First-principles data

When ruthenium in an interstitial position (Ru(i)) in zincblende boron phosphide is calculated with DD-RSH-CAM, the shortest Ru–B bond length, q = +2 is 1.97 angstrom, the shortest Ru–B bond length, q = +1 is 1.97 angstrom, the shortest Ru–B bond length, q = 0 is 2.08 angstrom and the shortest Ru–B bond length, q = -1 is 2.09 angstrom.